Computed values

AgErS2 (space group R-3m) / HSE / largest spin moment on one atom 2.994 μB
orthorhombic ordered CuSn$_{0.5}$Si$_{0.5}$O$_3$ (space group Pmm2, #25) / HSEsol (remark: not the ground state) / largest spin moment on one atom 0.764 μB
rhombohedral NiSiO$_3$ (nickel metasilicate) (space group R$\bar{3}$, #148) / SCAN / largest spin moment on one atom 1.686 μB
orthorhombic MnTe (manganese monotelluride) (space group Cmc2$_1$, #36), ε$_{biax}$ = -1.2% in the (100) plane / AM05+U / largest spin moment on one atom 4.444 μB [expt.: unstrained MnTe (NiAs type, P63/mmc): ordered moment = 5 μB (for Mn)]